Calculated properties

We ran r²SCAN on CaF2-type CoSi₂ (111) (t_film = 9.2 Å) and found that its surface formation energy is 1.74 J/m².